First-principles data

cubic CoSi [P2_13], one F atom captured by the Si monovacancy, fluorine with 6 Co and 3 Si in its coordination shell | r2SCAN+rVV10 on rescaled r2SCAN geometries (remark: not checked against measurements) | vacancy trapping energy of interstitial fluorine neglecting zero-point energy (positive when trapping is favorable): 3.51 eV | F–vacancy binding energy (relative to interstitial F, positive for attraction, with r2SCAN ZPE correction): 3.55 eV
orthorhombic TiSi2 [Cmcm], one F atom captured by the Si monovacancy, minimum-energy Si position, F coordination: 3 Ti + 3 Si | DFT-r2SCAN (remark: not checked against measurements) | vacancy trapping energy of interstitial fluorine neglecting zero-point energy (positive when trapping is favorable): 2.38 eV | ZPE-corrected binding energy of interstitial fluorine to the vacancy (positive for attraction): 2.40 eV